First-principles data

Task: estimate the r²SCAN result for a perovskite NdCrO₃(121) slab.
Answer: surface energy per unit area 1.59 J m⁻²

Q: What does r²SCAN give for an orthorhombic Cd1 Mg2 Se4 Zn1(100) slab (Pmn2₁)?
A: The surface energy per unit area is 0.43 J m⁻².

Task: estimate the r²SCAN result for an orthorhombic La9 Ni5 O19(100) slab (Pmma).
Answer: surface energy per unit area 1.43 J m⁻²

Task: estimate the r²SCAN result for the (310) surface of tetragonal Mo5Si3 (I4/mcm).
Answer: surface energy per unit area 2.68 J m⁻²

Q: What does r2SCAN+rVV10 give for a monoclinic Co1 La2(101̄) slab (C2/m) (spin-restricted)?
A: The surface energy per unit area is 0.87 J m⁻².

Task: estimate the r²SCAN result for an orthorhombic Fe4 Ni1(115) slab (Fmmm).
Answer: surface energy per unit area 2.42 J m⁻²

Task: estimate the r²SCAN result for a cubic Al16 Hf6 Pt7(100) slab (Fm3̄m).
Answer: surface energy per unit area 1.98 J m⁻²

Task: estimate the r²SCAN result for a tetragonal Fe1 Nb4 P1(112) slab (I422).
Answer: surface energy per unit area 2.50 J m⁻²

Q: What does r²SCAN give for a monoclinic Ba3 P4 Zn2(311) slab (C2/m)?
A: The surface energy per unit area is 0.58 J m⁻².

Task: estimate the r²SCAN result for a hexagonal In1 Pt1 Sc1(112̄1) slab (P6̄2m).
Answer: surface energy per unit area 1.24 J m⁻²

Q: What does r2SCAN+rVV10 give for a tetragonal Al1 In1 Se4 Zn1(211) slab (I4̄)?
A: The surface energy per unit area is 0.70 J m⁻².

Q: What does r²SCAN give for a tetragonal Ge1 O4 Zn2(001) slab (P4₁22) (remark: may be polar)?
A: The surface energy per unit area is 1.65 J m⁻².

Task: estimate the r²SCAN result for a tetragonal Cu1 Ga2 Zr1(311) slab (P4/mmm).
Answer: surface energy per unit area 1.66 J m⁻²

Task: estimate the r²SCAN result for an antiperovskite Ni₃CdC(110) slab (spin-restricted).
Answer: surface energy per unit area 1.96 J m⁻²

Task: estimate the r²SCAN result for a tetragonal Mn2 Si2 Sm1(001) slab (I4/mmm).
Answer: surface energy per unit area 1.67 J m⁻²

Q: What does r²SCAN give for a monoclinic In2 O16 P4 Ra3(102) slab (P2₁/c)?
A: The surface energy per unit area is 0.84 J m⁻².

Q: What does r2SCAN+U give for the (0001) surface of BaTa2V2O11 (R-3m)?
A: The surface energy per unit area is 0.54 J m⁻².

Q: What does r²SCAN give for the (211) surface of B2 FeRh (Pm-3m)?
A: The surface energy per unit area is 2.33 J m⁻².

Q: What does r²SCAN give for a hexagonal Ga1 Lu1 O3(112̄0) slab (P6₃cm)?
A: The surface energy per unit area is 1.03 J m⁻².

Q: What does r²SCAN give for a rhombohedral Mn1 O6 Ti2 Zn1(101̄4) slab (R3)?
A: The surface energy per unit area is 0.96 J m⁻².

Task: estimate the r²SCAN result for the (11-21) surface of ScCuGe (P-62m).
Answer: surface energy per unit area 1.48 J m⁻²

Task: estimate the r2SCAN+rVV10 result for a cubic Hg1 O1 Sr3(100) slab (Pm3̄m).
Answer: surface energy per unit area 0.57 J m⁻²

Q: What does r²SCAN give for a tetragonal Al2 Au1 Ti1(101) slab (P4/mmm)?
A: The surface energy per unit area is 1.77 J m⁻².

Q: What does r²SCAN give for a tetragonal Au4 Cu1 Mg3(110) slab (P4/mmm)?
A: The surface energy per unit area is 0.96 J m⁻².